HSE06 on r2SCAN geometries run on Si [Fd-3m], In on Si's site at the Frank partial of interstitial type, Burgers vector 1/3⟨111⟩, line along ⟨110⟩, fault plane (111), core structure: 5/7 ring, with every atom fourfold, one defect per 15.4 Å of line (remark: the same calculation in r2SCAN missed its lab check) finished: defect–dislocation binding energy at EF = EV + 0.19 eV, positive for attraction = 1.74 eV, defect–dislocation binding energy at EF = EV + 0.8 eV, positive for attraction = 1.03 eV
RPBE on PBEsol geometries run on Ti [P63/mmc], Ti-site Cu at an ⟨a⟩ edge dislocation of the prismatic slip system, b = 1/3⟨11-20⟩, ξ ∥ [0001], gliding on (1-100), periodic images of the defect 9.2 Å apart along the line (remark: the same calculation in r2SCAN missed its lab check in other metals) finished: segregation energy to the dislocation, sign chosen so that positive means attraction = 0.60 eV
RPBE on PBEsol geometries run on W [Im-3m], palladium replacing tungsten at the 71-degree mixed (1/2)⟨111⟩ dislocation, b = 1/2⟨111⟩, ξ ∥ ⟨111⟩, (110) glide plane, defect repeated periodically every 8.2 Å along the line (remark: the same calculation in r2SCAN missed its lab check) finished: segregation energy to the dislocation, sign chosen so that positive means attraction = 0.99 eV
dielectric-dependent r2SCAN hybrid on r2SCAN geometries run on Ge [Fd-3m], Ge vacancy at the 30° Shockley partial, Burgers vector 1/6⟨112⟩, line along ⟨110⟩, glide plane (111), core structure: glide set, with its core atoms paired along the line, one defect per 16.1 Å of line (remark: the same calculation in r2SCAN missed its lab check in Si; an electronic state is unsure) finished: Eb to the dislocation (Eb > 0 attractive), EF at midgap, q_core = -1, q_bulk = -2 = 1.33 eV